Calculated properties

crystal, symmetry, functional, result
Zr3SnO4F6, "Fm-3m, No. 225", HSE06, calculated band gap Eg 3.30 eV
Rb2Ce3O6, C2/m, HSE06, maximum magnitude of the atomic-sphere moment μ(Ce) 0.63 Bohr magnetons
Pd4Au3Bi, "I4/mmm, No. 139", r²SCAN, shortest Pd–Au bond length 2.78 Å; shortest Pd–Bi bond length 2.83 Å
SrAgSbSe3, "P21/m, No. 11", r2SCAN+rVV10, B0 43 GPa